{"formula": "Ge5Si9", "sg": "Imm2", "case": "sheared by +3.38% between the [100] and [001] axes", "xc": "PET-OMat-S (machine-learned potential)", "ΔE vs. the undeformed cell [meV atom⁻¹]": 5.174, "tangential stress [GPa]": 2.260}